First-principles data

crystal & symmetry & method & formation energy from the elements [eV per atom] \\
\hline
Sc$_{2}$VCo$_{3}$ & R-3m, no. 166 & r2SCAN & -0.21 \\
YAgF$_{4}$ & Cmmm, no. 65 & r2SCAN & -3.23 \\
CeTh$_{2}$N$_{4}$ & Pbam, no. 55 & r2SCAN & -1.74 \\
C$_{10}$H$_{10}$BiN$_{11}$ & Cmc2$_{1}$, no. 36 & r2SCAN+rVV10 & 0.16 \\
Cr$_{2}$IrN & R3m, no. 160 & r2SCAN & -0.45 \\
La$_{5}$ZnSe$_{4}$ & I4/mmm, no. 139 & r2SCAN+rVV10 & -1.85 \\
SrSnN & P4/nmm, no. 129 & r2SCAN & -0.58 \\
Fe3B2 & Immm & r2SCAN & -0.17 \\
La$_{6}$Rh$_{3}$Cu & P2$_{1}$/m, no. 11 & r2SCAN & -0.53 \\
C12H20CoN10O6 & P-1 & r2SCAN+rVV10 & -0.32 \\
C$_{16}$H$_{17}$NO & P2$_{1}$, no. 4 & r2SCAN+rVV10 & -0.06 \\
Rb$_{2}$ThCl$_{6}$ & P2$_{1}$/c, no. 14 & r2SCAN+rVV10 & -2.48 \\
K$_{2}$Np$_{2}$S$_{5}$ & Cmce, no. 64 & r2SCAN & -1.76 \\
RbVO$_{2}$(HPO$_{4}$) & Pbca, no. 61 & r2SCAN & -2.30 \\
C$_{2}$H$_{6}$AlF$_{4}$N$_{5}$ & Fdd2, no. 43 & r2SCAN+rVV10 & -1.19 \\
Pd$_{12}$SiBi$_{3}$ & P4/mmm, no. 123 & r2SCAN & -0.25 \\
Y$_{2}$Co$_{2}$Zn$_{3}$ & C2/m, no. 12 & r2SCAN & -0.21 \\
NaPd5As2 & Immm & r2SCAN & -0.42 \\
BaCa$_{4}$Pd$_{2}$ & Ima2, no. 46 & r2SCAN & -0.39 \\
Ti12TaSn3 & Pmmm & r2SCAN & -0.23 \\
TiMnIrSn & F-43m, no. 216 & r2SCAN & -0.43 \\
Cs3InSe3 & C2/m & r2SCAN+rVV10 & -1.30 \\
FePd$_{15}$Sn$_{4}$ & P4/mmm, no. 123 & r2SCAN & -0.42 \\
BaMg2PtAu & I4mm & r2SCAN & -0.74 \\